* Sc2HfGa, (110) surface slab, ca. 9 Å thick, in the ordered crystal's own setting, outermost Ga sites occupied by Pb: LDA density of states within about 0.2 eV of the Fermi level 1.113 states/eV per atom
* Sc5SiS4 in I4/m, no. 87, (110) surface, 11.6 Å slab: HSE06 density of states within about 0.2 eV of the Fermi level 0.422 states/eV per atom
* Sc2NbZn in P4/mmm, no. 123: BLYP density of states within about 0.2 eV of the Fermi level 0.991 states/eV per atom, mean Fermi velocity 2.762 10⁵ m/s
* Y3PtPd2In3 in P-62m, no. 189: HSE06 density of states within about 0.2 eV of the Fermi level 0.616 states/eV per atom
* Zr4Se3Te5 in Pm, no. 6, 2D slab, N = 2 layers: rVV10 density of states within about 0.2 eV of the Fermi level 0.222 states/eV per atom
* CaSc2Pt3 in P4/mmm: r²SCAN density of states within about 0.2 eV of the Fermi level 0.523 states/eV per atom
* RuCo6 in R-3, (10-11) surface, 12.4 Å film: HSE06 density of states within about 0.2 eV of the Fermi level 0.305 states/eV per atom, spin polarisation near the Fermi level -30.56 %, largest spin moment on one atom 2.251 μB
* Zr4PtZn in C2/m, no. 12, (100) surface, 5.4 Å slab: r²SCAN density of states within about 0.2 eV of the Fermi level 1.279 states/eV per atom
* LaCuAlSi2 in I-4m2, no. 119: r²SCAN+SOC density of states within about 0.2 eV of the Fermi level 0.403 states/eV per atom
* HfZr5In4 in P4/mmm, no. 123, (110) surface, 4.4 Å slab: r²SCAN+SOC density of states within about 0.2 eV of the Fermi level 1.721 states/eV per atom
* Ba5ZnIn2 in Pbam, no. 55, (010) surface, 14.1 Å slab: r²SCAN density of states within about 0.2 eV of the Fermi level 0.742 states/eV per atom
* Mg3La2Pd2 in C2/m, no. 12, (100) surface, 9.6 Å slab: rev-vdW-DF2 density of states within about 0.2 eV of the Fermi level 0.747 states/eV per atom
* BaPd2Ge in R-3m, no. 166: PBEsol density of states within about 0.2 eV of the Fermi level 0.600 states/eV per atom, mean Fermi velocity 5.526 10⁵ m/s
* Sc5CoAg4 in P4/mmm, no. 123, (110) surface, 4.6 Å slab: r²SCAN density of states within about 0.2 eV of the Fermi level 0.870 states/eV per atom, largest spin moment on one atom 1.272 μB
* Pt3Cu7 in C2/m, no. 12: HSE06 density of states within about 0.2 eV of the Fermi level 0.236 states/eV per atom
* Sc2Ir6B in Fm-3m, no. 225, (111) surface, 18.4 Å slab: HSE06 density of states within about 0.2 eV of the Fermi level 0.494 states/eV per atom